[GGA-PBEsol] rhombohedral Pt7Mn (R-3m, rhombohedral): C44 = 78.62 GPa, highest zone-center phonon frequency of the computed cell = 206.6 1/cm, maximum site-projected spin moment = 3.943 μB, ν_H = 0.353, polycrystalline P-wave velocity = 4.378 km/s, polycrystalline transverse sound velocity = 2.084 km/s
[PET-OMat-S (machine-learned potential)] ScPt3Ge (P4mm): C44 = 33.47 GPa, ν_H = 0.318, polycrystalline P-wave velocity = 3.890 km/s, polycrystalline transverse sound velocity = 2.010 km/s, Debye temperature from elastic constants = 252.5 K